Computed values

formula & space group & case & theory & remark & electron effective mass [electron masses] \\
\hline
HfZr2TiO8 & Pm & +3.6% uniaxial strain along [100] & DFT-PBE & - & 1.21 \\
Lu3CuS3Te2 & P-62m & - & DFT-PBE & - & 0.54 \\
scandium oxysulphide & P63/mmc & +0.5% uniaxial strain along [1-100] & DFT-PBEsol & - & 0.78 \\
MgCd2Zn2Te5 & R3m & - & DFT-PBE & - & 0.08 \\
NaAuC2N2 & R-3 & at 10 GPa & r2SCAN+rVV10 & doubtful: the gap is so narrow that the bands may be inverted & 0.03 \\
monoclinic hafnium(IV) oxide & - & - & DFT-PBE & - & 1.43 \\
SnSiGeO6 & P1 & -4.5% biaxial strain in the (001) plane, other dimensions held & DFT-r2SCAN & - & 0.45 \\
CaIn2Se4 & I-4 & - & DFT-PBE & - & 0.21 \\
LiCH3O3 & Pna21 & - & r2SCAN+D4 & - & 2.98 \\
AlB3N2As2 & Pmm2 & at 6 GPa & rev-vdW-DF2 & doubtful: the gap is so narrow that the bands may be inverted & 0.41 \\
cubic SrSnO3 & Pm-3m & - & DFT-PBE & - & 0.19 \\
dibismuth tritelluride & - & atomically thin sheet, +2% uniaxial strain along a shortest lattice vector & DFT-PBEsol & - & 0.09 \\
Zn2SnGeO6 & R3 & +0.75% biaxial strain in the (10-10) plane & DFT-PBEsol & - & 0.20 \\
defect chalcopyrite cadmium gallium telluride & - & +2% biaxial strain in the (100) plane & PW91 & - & 0.11 \\
Hf3ZrO8 & P-4m2 & +3% biaxial strain in the (110) plane, other dimensions held & DFT-PBEsol & - & 1.02 \\
BaSrTi2O6 & R3m & -1.6% biaxial strain in the (0001) plane & optB88-vdW & - & 0.93 \\
CsTlBr2 & P-3m1 & - & SCAN & - & 0.42 \\
K3Ca2Cl7 & I4/mmm & - & revPBE+D3(BJ) & - & 0.48 \\
Mn2PCl & R-3m & - & DFT-PBE & - & 0.77 \\
zirconium(IV) oxide & Pbcn & - & DFT-PBE & - & 1.43 \\
CaHBr & - & sheet & PBE+SOC & - & 0.57 \\
InGaSe2 & P3m1 & - & GLLB-SC & - & 0.13 \\
Sn3GeO8 & Cmmm & +2% uniaxial strain along [010] & r2SCAN+rVV10 & - & 0.21 \\
Pb2SnTiO6 & P4/mmm & - & PBE+rVV10L+U & - & 0.30 \\